DFT results

compound; symmetry; system; functional; result
UBC; Cmcm; -; PBEsol; average volume per atom 11.5 Å^3/atom
Mo3Sb4Te3; Im-3m; -; r2SCAN+rVV10; E_f -0.12 eV per atom
W2Nb3Si3C; P4/mmm; -; r2SCAN+rVV10; "modulus of elasticity in shear 83 GPa; elastic modulus 221 GPa"
Sc12Sr5TeSe24; P-1; -; HSEsol; "crystal density 4.48 g/cm3; energy relative to competing phases 59 meV/atom"
Zr19Te20; Pm; (10-1) surface; r²SCAN; specific surface energy 0.87 J/m^2
Al2CS; P-3m1; -; r2SCAN+rVV10; average volume per atom 15.4 Å^3/atom
hcp Zn; P63/mmc; -; r2SCAN+rVV10; relative area of the {0001} form in the equilibrium morphology 36 %
Ta-Cu-Au compound Ta8CuAu3; Pmmm; neutral Cu vacancy (V_Cu); r²SCAN; change in net spin moment caused by a single vacancy 0.00 μB
Cd2ThSiP4; I-42m; -; r²SCAN; average volume per atom 21.4 Å^3/atom
silver tantalum oxide Ag2Ta2O7; Fd-3m; -; r²SCAN; average volume per atom 12.8 Å^3/atom
cesium sodium barium hydride CsNa2Ba2H7; I4/mmm; -; HSEsol; "computed smallest direct gap 3.59 eV; crystal density 3.49 g/cm3; energy relative to competing phases 13 meV/atom"
magnesium zinc gallium bromide MgZnGaBr7; Cc; (010) facet; r²SCAN; specific surface energy 0.13 J/m^2